[DFT-HSE06] MgZnSi2Sb3P (P1), -0.8% uniaxial strain along [001] (remark: without LO-TO splitting): highest phonon wavenumber at q = 0 (without LO–TO splitting) = 448 cm-1
[DFT-HSE06] ZnPdAu6 (I4/mmm) (remark: without LO-TO splitting): highest phonon wavenumber at q = 0 (without LO–TO splitting) = 170 cm-1
[r2SCAN+D3(BJ)] rhombohedral NbSe2 (R-3m) (remark: without LO-TO splitting): highest phonon wavenumber at q = 0 (without LO–TO splitting) = 312 cm-1
[DFT-r2SCAN] tetragonal Ti2Pt (I4/mmm) (remark: without LO-TO splitting): highest phonon wavenumber at q = 0 (without LO–TO splitting) = 328 cm-1
[DFT-r2SCAN] Ga3N2As (P3m1) (remark: without LO-TO splitting): highest phonon wavenumber at q = 0 (without LO–TO splitting) = 640 cm-1
[DFT-PBEsol] magnesiocoulsonite (MgV2O4), +1% (001) biaxial strain (remark: not the ground state; without LO-TO splitting): highest phonon wavenumber at q = 0 (without LO–TO splitting) = 668 cm-1
[PET-MAD-S 1.6 (machine-learned potential)] TaNb5 (C2/m) (remark: without LO-TO splitting): highest phonon wavenumber at q = 0 (without LO–TO splitting) = 174 cm-1
[PET-OMat-S (machine-learned potential)] tetragonal Ti5WSb2 (P-4m2) (remark: without LO-TO splitting): highest phonon wavenumber at q = 0 (without LO–TO splitting) = 317 cm-1